Simulation summary

La3 Ru1 Zn2 [P4/mmm, no. 123], -0.8% biaxial strain in the (001) plane | LAK | computed Eg 0.0 eV